Computed values

When Na2ZnSnSSe3 (Cm) is calculated with MS0, the calculated Eg (direct) is 1.141 eV. When Ag2InGaGeO6 (C2) is calculated with DFT-PBEsol, the ΔHf is -1.3 eV per atom.